DFT results

Task: estimate the CCSD(T)//ωB97X-D3(BJ) result for the gas-phase dissociative ionization e⁻ + MgH(vinyl) → MgH⁺ + C2H3 + 2 e⁻ (remark: not checked against measurements).
Answer: 0 K thermochemical threshold energy 10.02 eV

Task: estimate the r2SCAN-D4//ωB97X-D3(BJ) result for gaseous PbI2 (name: lead diiodide) (remark: not checked against measurements; probably a little low, as the bonds to iodine come out too short).
Answer: EA_vert 1.68 eV and first VDE of the corresponding monoanion 1.97 eV

Q: What does BEEF-vdW on rev-vdW-DF2 geometries give for an ordered monolayer of the thiol C8H18S (R-SH → RS* + ½ H2, R = octyl) on bare Cu(111) (5.21 molecules per nm², 2 per cell) (remark: this kind of calculation missed its lab check; without the metal adatoms that real thiolates bind; such changes were mostly too negative)?
A: The work function difference (coated minus uncoated) is -1.22 eV.

Task: estimate the r2SCAN-D4//ωB97X-D3(BJ) result for the gas-phase dissociation MoO2(acac)2 → MoO(acac)2 + O (acac: acetylacetonato) (remark: not checked against measurements).
Answer: bond cleavage energy at 0 K 5.97 eV

Q: What does RPBE give for the Σ17 (410)[001] symmetric tilt grain boundary in bcc Ta (remark: not checked against measurements)?
A: The work of separation into two free surfaces is 3.47 J/m^2.

Task: estimate the ωB97M-V/C-PCM//B3LYP-D4 result for the aqueous-phase hydrolysis of the Si-O linkage by H<sub>3</sub>O⁺ in the Si(OSiH<sub>3</sub>)<sub>2</sub>(CH<sub>3</sub>)-OSiH<sub>3</sub> cluster representing a low-κ organosilicate dielectric (3 additional explicit H₂O, etchant at 1 mol L⁻¹, associative reaction path) (remark: this method missed its lab check; the change with temperature is unreliable; probably too high, as the hydronium must stay beside the bond).
Answer: log10 of the per-bond transition state theory rate in s⁻¹ at 80 °C in 1 M etchant -3.6 and log10 of the per-bond transition state theory rate in s⁻¹ at 160 °C in 1 M etchant -2.4

Task: estimate the PBEsol ΔSCF on r2SCAN+rVV10 geometries result for an O atom (bonded to 3 Al of the surface) of the adsorbed product of the step MoO2Cl2 → MoOCl2* + O* on bare Al(111) (coverage 0.91 per nm²) (remark: its lab check passed, but had no case like this; the product may have lower forms).
Answer: binding energy of the O 1s photoemission line (zero at the Fermi level, calibrated using one measured line) 531.16 eV

Task: estimate the HSE06 at r2SCAN's lattice result for the H–C complex (H<sub>i</sub>–C<sub>O</sub>) in monoclinic ZrO<sub>2</sub> [P2<sub>1</sub>/c] (defect charge -1, O site with CN = 4, C1 point symmetry) (remark: the structure may be metastable in r2SCAN).
Answer: length of the defect's C-H bond 1.102 angstrom

Q: What does PW6B95-D3(BJ)//ωB97X-D3(BJ) give for the gas-phase reaction Ru(C2H5)Cp(CO)2 + Si(OH)(NH2)3 → Ru(OSi(NH2)3)Cp(CO)2 + C2H6 (second reactant: a molecular model of a silanol on nitride; surface modeled: silicon nitride) (remark: not checked against measurements)?
A: The H(products) − H(reactants) at 298 K is -5.4 kJ mol⁻¹.

Q: What does HSE06 on r2SCAN geometries give for an O atom (bonded to 1 Ga and 2 Zn; 3.51 Å from the defect) at an O vacancy (charge +2; the missing O was bonded to 2 In and 1 Zn; nearest metals Zn at 2.8 Å, In at 2.9 Å, Zn at 3.2 Å, In at 3.3 Å and Ga at 3.6 Å) in low-density amorphous InGaZnO<sub>4</sub> (5.53 g/cm³) (remark: such values missed their lab check; a learned potential made the glass)?
A: The ¹⁷O QCC (C_Q) is 5.54 MHz.

Task: estimate the PBEsol + Landauer transport result for Al substituting for Ni at the (011) twin boundary in MnP-type NiSi (1.51 solute atoms per nm²) (remark: the same calculation in r2SCAN missed its lab check on pure metals' clean boundaries; may not be converged).
Answer: solute-induced increase in specific grain boundary resistance -0.020 fΩ m², specific resistance 1.76 fΩ m², mean electron reflection probability 50.1 % and Landauer conductance divided by cross-sectional area 0.2844 ×10¹⁵ S/m²

Q: What does ωB97M-V without VV10//ωB97X-D3(BJ) give for gaseous Mo(NtBu)Me2 (name: (tert-butylimido)dimethylmolybdenum)?
A: The electric dipole moment is 1.17 D.

Task: estimate the ωB97M-V//ωB97X-D3(BJ) result for the reaction IrH2Cl2(g) + e⁻ → IrHCl2⁺(g) + H(g) + 2e⁻ (remark: not checked against measurements).
Answer: 0 K thermochemical threshold energy 12.46 eV

Task: estimate the r2SCAN+rVV10//rev-vdW-DF2 result for SiCl<sub>3</sub>OH(ads) → SiCl<sub>2</sub>OH(ads) + Cl(ads) on Si-terminated tetragonal MoSi<sub>2</sub>(112) (remark: the same calculation in rev-vdW-DF2 missed its lab check).
Answer: intrinsic activation energy of the surface step, from the adsorbed reactant 0.72 eV and E<sub>TS</sub> − E(gas-phase reactant) 0.13 eV

Q: What does B3LYP-D4/C-PCM with no outer waters give for the monocation [Ce(C<sub>2</sub>H<sub>4</sub>NO<sub>2</sub>)<sub>2</sub>(H<sub>2</sub>O)<sub>5</sub>]⁺ in water solution (tricapped trigonal prismatic, doublet, ligand bound by 2 amine N and 2 carboxyl O; ligand, in any protonation state: glycinate)?
A: The length of the shortest bond between Ce and a carboxyl O of the ligand is 2.471 angstrom, the d<sub>max</sub>(Ce–O_carboxyl) is 2.494 angstrom, the shortest bond length from Ce to the ligand's amine N is 2.675 Å, the longest bond length from Ce to the ligand's amine N is 2.690 Å, the shortest Ce–O(aqua) bond length is 2.623 angstrom and the length of the longest cerium–water bond is 2.638 angstrom.

Task: estimate the rev-vdW-DF2 result for substitutional W at the Si site 2.6 Å below the Si-terminated (011) surface of MnP-type RhSi (indexed with b < a < c) (remark: this method missed its lab check on pure metals; a whole plane shifted sideways, so it may depend on the slab's size).
Answer: substitutional formation energy E<sub>form</sub> (W supplied by solid tungsten, Si removed to solid silicon) 2.80 eV